Calculated properties

With PBEsol ΔSCF on r2SCAN+rVV10 geometries, we obtain for an N atom (in H3N2Ru; bonded to 2 H, N and Ru) of the adsorbed product of the step O-Ru(C5H5)* + N2H4 → O-Ru(NHNH2)* + CpH (earlier: RuCp2 binds at O-H and loses Cp as CpH) on OH-terminated α-cristobalite SiO₂(101) bearing 4.9 single Si–OH groups per square nanometer (adsorbed at an areal density of 0.61/nm²) (remark: its lab check passed, but had no case like this; the product may have lower forms) a binding energy E_b of the nitrogen 1s level with respect to the vacuum level of the surface without adsorbates (calibrated to one measured line) of 407.41 eV. With RPBE ΔSCF on r2SCAN+rVV10 geometries, we obtain for an N atom (bonded to 2 C and Mo; N-C 1.45 to 1.46 Å, N-Mo 2.00 Å) of intact adsorbed Mo(NMe2)4 on Ru(0001)-(2×2) with 0.25 ML of O in hcp sites (adsorbed at an areal density of 0.99/nm²) (remark: its lab check passed, but had no case like this; partly dissociated, with a bond stretched by over 18%) a BE(N 1s) relative to the Fermi edge with single-line experimental calibration of 397.85 eV.